First-principles data

Within r2SCAN meta-GGA, CuPt (P4/mmm) (remark: doubtful: the cell and its end members may not have kept one structure) is found to have a mixing energy relative to Pt and Cu in the Fm-3m structure of -155.1 meV/atom.

L12 CuPt$_3$ was studied in MACE-MPA-0 (machine-learned potential), where its mixing energy relative to Pt and Cu in the Fm-3m structure equals -103.6 meV/atom.